Computed values

Task: estimate the r2SCAN result for CaMg9Ni3 (space group C2/m).
Answer: reflectance (450 nm) 71 %, reflectance (550 nm) 70 %, reflectance (633 nm) 66 % and reflectance (650 nm) 65 %

Task: estimate the r2SCAN result for YRh2B (space group P6222).
Answer: reflectance (450 nm) 47 %, reflectance (550 nm) 52 %, reflectance (633 nm) 53 % and reflectance (650 nm) 52 %

Q: What does r2SCAN give for La2CoAl4Ge2 (space group I4/mmm)?
A: The reflectance (450 nm) is 47 %, the reflectance (550 nm) is 43 %, the reflectance (633 nm) is 45 % and the reflectance (650 nm) is 46 %.

Task: estimate the r2SCAN result for Ca3Pt7Au2 (space group R-3m).
Answer: reflectance (450 nm) 54 %, reflectance (550 nm) 60 %, reflectance (633 nm) 63 % and reflectance (650 nm) 62 %

Task: estimate the r2SCAN result for YMg2In (space group P4/mmm).
Answer: reflectance (450 nm) 56 %, reflectance (550 nm) 54 %, reflectance (633 nm) 52 % and reflectance (650 nm) 53 %

Q: What does r2SCAN give for oP10-FeB4?
A: The reflectance (450 nm) is 43 %, the reflectance (550 nm) is 37 %, the reflectance (633 nm) is 30 % and the reflectance (650 nm) is 29 %.

Q: What does r2SCAN give for Mg3Ga8 (space group Immm)?
A: The reflectance (450 nm) is 69 %, the reflectance (550 nm) is 64 %, the reflectance (633 nm) is 63 % and the reflectance (650 nm) is 63 %.

Task: estimate the r2SCAN result for Zr3TaN2 (space group Cmcm).
Answer: reflectance (450 nm) 48 %, reflectance (550 nm) 47 %, reflectance (633 nm) 44 % and reflectance (650 nm) 44 %